First-principles data

Crystal & Space group & Case & Functional & Work function (of the face with Ga) [eV] \\
\hline
Cu & Fm-3m & cleavage through a sheet of Ga on Cu sites in the (111) plane, 4.52 Ga per nm² or 1 per 4 primitive cells of the plane, neutral cell, cut between atomic planes 2.06 Å apart, with Ga on the relaxed surface after cleaving & DFT-r2SCAN & 4.83 \\